| crystal | space group | system | functional | remark | result |
|---|---|---|---|---|---|
| Ga1 H1 Si1 Sr1 | P3m1 | Sn$_{Ga}$ defect, 1 out of 9 | r2SCAN meta-GGA | doubtful | substitution energy 1.5 eV |
| calcium iodide | R$\bar{3}$m | nanosheet, thickness 1 layer | PBEsol+D3(BJ) | - | calculated minimum vertical band gap 4.437 eV |
| Al8 Ca1 Mg3 | P3m1 | v$_{Al}^{0}$ defect (site 4 of 4), 36-atom simulation cell, with respect to the elemental phases | DFT (PBEsol) | - | formation energy E$_f$ 0.6 eV |
| Pd5 Ti3 | P4/mmm | Ni$_{Ti}$ defect (next to 9 Pd and 5 Ti), 1 out of 12 | DFT-LDA | - | density of states within about 0.4 eV of the Fermi energy 0.728 states/eV per atom |